## O-modified Cu(111) (13.7 O nm⁻² added to the bare surface), recoil ejection of O from the surface, kick along the outward normal to the O atom, which has 3 O-Cu bonds to the surface and is outermost, 0.66 nm² cell at 0 K
DFT-r2SCAN results
mean length of its O-Cu bonds to the surface (before the kick): 1.81 Å
Bader charge of the kicked O (before the kick): -1.02 e
mean Bader charge of the Cu bonded to it (before the kick): 0.62 e